Formula  Symmetry  System  Method  Remark  Result
Al2In5Sb7  I-4m2, tetragonal  -  GGA-PBEsol  -  ΔH_f -0.08 eV/atom
HgCdSn2Sb4  I-4  -  HSE  -  average volume per atom 34.8 Å³ per atom
ZrTi2SnS8  P2/m  +1.5% biaxial strain in the (001) plane, other dimensions held  GFN1-xTB (tight binding)  doubtful: it relaxed to a cell whose proportions differ from the given one's by over 8%  density of states N(E) averaged over approximately E_F ± 0.4 eV 0.952 states/eV per atom; energy difference ΔE with respect to the unstrained lattice 3.502 meV/atom; ⟨σ_∥⟩ (tension positive) 1.986 GPa
Gd3ScC  Pm-3m  -  GGA-PBEsol  -  density of states N(E) averaged over approximately E_F ± 0.2 eV 1.479 states/eV per atom; spin polarization around the Fermi energy 11.68 %; modulus of rigidity (Hill average) 31.31 GPa; VRH Young's modulus 80.10 GPa; elastic stiffness coefficient c11 102.5 GPa; elastic stiffness coefficient c12 39.42 GPa